Sc8OsAu2 (space group C2/m), temperature: 300, doping: 20 by scattering in proportion to the density of states in r2SCAN with spin-orbit coupling -> Seebeck coefficient at 300 K and an electron concentration of 10²⁰ cm⁻³ with a scattering rate proportional to the density of states 20 uV/K, thermopower at p = 10²⁰ cm⁻³ and T = 300 K with a scattering rate proportional to the density of states 19 uV/K